Simulation summary

With r²SCAN, we obtain for Rb2LiRhH6 (P-3m1) a CBM effective mass of 1.06 m0. Calculations on MgZnS2 (Cm) with GGA-PBEsol yield a CBM effective mass of 0.21 m0. With DFT-LDA, we obtain for In2Al2SSe3 (Pm) a CBM effective mass of 0.24 m0. With r2SCAN+D3(BJ), we obtain for Sn2PtS5Se (Cm) a CBM effective mass of 0.77 m0. Calculations on MgPb2Sn2Te5 (Cm) with GGA-PBEsol (remark: doubtful: the gap is so narrow that the bands may be inverted) yield a CBM effective mass of 0.14 m0. With r2SCAN+SOC, we obtain for In2Ga2AlAs5 (I-4m2) a CBM effective mass of 0.05 m0. Calculations on RbTlIn2Cl4 (P2/m) with GGA-PBEsol (remark: doubtful) yield a CBM effective mass of 0.38 m0. Calculations on Mg5Zn7Ge6O24 (P1) with r²SCAN yield a CBM effective mass of 0.35 m0. With rev-vdW-DF2, we obtain for HfZr2S3Se3 (R3) a CBM effective mass of 0.56 m0. Calculations on Mg2PbF6 (P-31m) with DFT-LDA yield a CBM effective mass of 0.67 m0. With GGA-PBEsol, we obtain for KCdFBr2 (P2_1/m) a CBM effective mass of 0.39 m0. Calculations on Cu4Al2InBS8 (C2) with GGA-PBEsol yield a CBM effective mass of 0.21 m0. With r2SCAN+D3(BJ), we obtain for Ca2HfThBr12 (Pmm2) a CBM effective mass of 1.35 m0. With EV93, we obtain for HgZn3SSe3 (Cm) a CBM effective mass of 0.12 m0. Calculations on Al5PSb4 (I-4) with HSE (remark: doubtful) yield a CBM effective mass of 0.33 m0. Calculations on LiGaS2 (I-42d) with WC yield a CBM effective mass of 0.33 m0. With r²SCAN, we obtain for AgInTeSe (Pc) a CBM effective mass of 0.07 m0. With HSEsol, we obtain for aluminum niobate (AlNbO4) (C2/c) (remark: doubtful) a CBM effective mass of 4.11 m0. Calculations on Ge2Mg2SeS2Te (Cm) with M11-L yield a CBM effective mass of 0.51 m0. Calculations on Ce4S5O3 (P-43m) with GGA-PBEsol (remark: doubtful) yield a CBM effective mass of 3.84 m0. With GGA-PBEsol, we obtain for K3Na3AsP2H3 (R3) a CBM effective mass of 0.24 m0. With HISS, we obtain for MgSnGe2O6 (R3) a CBM effective mass of 0.36 m0. With vdW-DF2, we obtain for a 2D sheet of Zr2Sn2S7Se (Pm) (N = 2 layers) (remark: doubtful: the gap is so narrow that the bands may be inverted) a CBM effective mass of 0.45 m0. Calculations on AlGa3P2Sb2 (Pm) with r²SCAN (remark: doubtful: the gap is so narrow that the bands may be inverted) yield a CBM effective mass of 0.12 m0.